Calculated properties

Within r2SCAN+rVV10 with HSE06 band edges, the Pnma YScO₃(100)/P31c Si₃N₄(101̄0) interface, fit 2 is found to have a valence band offset of YScO₃ with respect to Si₃N₄ of -1.79 eV and a conduction band offset of YScO₃ with respect to Si₃N₄ of -1.63 eV.
Within r2SCAN+rVV10 with HSE06 band edges, the P4/nmm SmSF(001)/P4/nmm LaSF(001) interface (remark: 4f levels left out) is found to have a valence band offset of SmSF with respect to LaSF of 0.368 eV and a conduction band offset of SmSF with respect to LaSF of 0.0527 eV.
Fm-3m CaF2(111) on P312 SrGeTeO6(0001) was studied in r2SCAN+rVV10 with HSE06 band edges, where its valence band offset of CaF₂ with respect to SrGeTeO₆ equals -3.47 eV and its conduction band offset of CaF₂ with respect to SrGeTeO₆ equals 0.777 eV.
the F4̄3m AlAs(100)/I4mm Pb₂ZrTiO₆(110) [perovskite (100)] interface was studied in r2SCAN+rVV10 with HSE06 band edges, where its valence band offset of AlAs with respect to Pb₂ZrTiO₆ equals 2.19 eV.